First-principles data

With r2SCAN+rVV10, we obtain for the etch step (*AsH)(*F)GaF2 → the surface without it + GaF3(g) (GaF3 leaving; once the site has reacted with 3 HF) on bare GaAs(110) (1.35 nm² cell) (remark: it's only for a move to another site; the saddle may be that of another motion) a Ga-As distance at the transition state (a bond that the reaction breaks) of 2.79 Å and a F-Ga distance at the transition state (a bond that the reaction breaks) of 3.68 Å.